Calculated properties

With r2SCAN on r2SCAN+rVV10 geometries, we obtain for a surface O atom (bonded to Ru, and to Si of the adsorbate; 0.8 Å above the adsorbate-free surface's top heavy atom) beside reacted SiH2I2 (split into HISi (on O and Ru), H (on Ru) and I (on Ru)) on Ru(0001)-(2×2) with 0.25 ML of O in hcp sites (coverage 0.99 per nm²) (remark: other products may be lower) a Bader charge of O (ground state) of -1.33 e and a Bader charge of O (with the core hole, counting its charge) of -0.86 e.
Calculations on a surface O atom (bonded to H and Si; donating an H bond to O; 2.5 Å below the adsorbate-free surface's top heavy atom) beside reacted acetic acid (split into C2H3O2 (on Si) and H (on O)) on dehydrated amorphous SiO₂ with strained, exposed Si sites and 1.4 free OH/nm² (coverage 0.69 per nm²) with r2SCAN on r2SCAN+rVV10 geometries (remark: one small patch, and a learned potential made the glass; the surface is metastable, as it has a lower form; other products may be lower) yield a Bader charge of O (ground state) of -1.50 e and a Bader charge of O (with the core hole, counting its charge) of -0.87 e.